Calculated properties

4H-SiC, scandium–beryllium complex (Sc_Si–Be_Si), 4H polytype, charge -1, C1 symmetry, atom: the defect's Be, with 4 C as neighbours by r2SCAN (remark: the structure may be metastable in r2SCAN; the structure changed as it relaxed) => single-atom (Einstein) wavenumber (stiffest axis, with all other atoms held) 651 cm-1, single-atom (Einstein) wavenumber (middle axis, with all other atoms held) 619 cm-1, single-atom (Einstein) wavenumber (softest axis, with all other atoms held) 471 cm-1